First-principles data

Ni₃PtN in Pm3̄m
functional: r2SCAN + SOC
spin-only magnetisation: 0.34 T

VFe14Al in Cmmm
functional: r2SCAN + SOC
spin-only magnetisation: 2.05 T

Mn2PdS4 in Fd-3m
functional: r2SCAN + SOC
spin-only magnetisation: 0.57 T

Ag₃CrF₆ in R3̄c
functional: r2SCAN + SOC
spin-only magnetisation: 0.24 T